LDA predicts that P substituting for O (site 3 of 8) in LaScTa2O8 (space group P1) (1 in 16) (remark: doubtful: it includes the strain energy of another functional's geometry) has a substitution energy of 6.28 eV.
r²SCAN gives S-site As (AsS) (site 1 of 3) in trigonal ordered MoS1.5Se0.5 (space group P3m1) (1 in 12) (remark: doubtful: it includes the strain energy of another functional's geometry) a substitution energy of 1.90 eV.
PBEsol predicts that Te-site Bi (BiTe) in wurtzite zinc telluride (1 in 18) has a substitution energy of 1.89 eV.
SevenNet-l3i5 (machine-learned potential) predicts that Al-site Ga (GaAl) (site 3 of 4) in rhombohedral ordered AlP0.75As0.25 (space group R3m) (1 in 16) has a substitution energy of 0.45 eV.
LDA gives Ge-site As (AsGe) in monoclinic ordered Si0.875Ge0.125 (space group Cm) (1 in 4) (remark: doubtful: it includes the strain energy of another functional's geometry) a substitution energy of 0.31 eV.
PBEsol gives Si-site Ga (GaSi) in orthorhombic silicon carbide (SiC) (space group Imm2) (under -3% of biaxial strain in the (110) plane, 1 in 16) (remark: doubtful) a substitution energy of 2.75 eV.
optB88-vdW predicts that Se-site Bi (BiSe) (site 1 of 3) in trigonal NbSSe3W (space group P3m1) (1 in 12) (remark: doubtful: it includes the strain energy of another functional's geometry) has a substitution energy of 1.79 eV.
LDA predicts that Ru-site Au (AuRu) in tetragonal Al2Ru (space group I4/mmm) (1 in 9) (remark: doubtful: it includes the strain energy of another functional's geometry) has a substitution energy of 1.71 eV.
rVV10 predicts that N-site C (CN) (site 2 of 3) in rhombohedral AlB6N7 (space group R3) (1 in 28) has a substitution energy of 4.14 eV.
WC gives Sn substituting for Ga in zinc-blende GaN (space group F-43m) (1 in 16) (remark: doubtful) a substitution energy of 2.33 eV.
LDA gives Se-site P (PSe) (next to 3 Pt) in trigonal HfPtSe4 (space group P-3m1) (1 in 16) (remark: doubtful: it includes the strain energy of another functional's geometry) a substitution energy of 0.60 eV.
PBE+D3(BJ) gives Ge substituting for In in wurtzite InP (space group P63mc) (1 in 18) (remark: doubtful: it includes the strain energy of another functional's geometry) a substitution energy of 0.98 eV.
PET-OMat-S (machine-learned potential) gives Te-site Bi (BiTe) in trigonal ordered CdSe0.5Te0.5 (space group P3m1) (1 in 9) a substitution energy of 1.80 eV.
PBEsol predicts that a substitutional Pd atom (PdAg) in cubic silver (Ag) (space group Fm-3m) (1 in 27) (remark: doubtful: it includes the strain energy of another functional's geometry) has a substitution energy of -0.12 eV.
rSCAN gives Si-site B (BSi) (site 4 of 5) in monoclinic ordered Si0.5Ge0.5 (space group Cm) (1 in 15) (remark: doubtful: it includes the strain energy of another functional's geometry) a substitution energy of 0.85 eV.
MACE-MPA-0 (machine-learned potential) predicts that Sc-site Ta (TaSc) in B2 CuSc (space group Pm-3m) (1 in 16) has a substitution energy of 1.20 eV.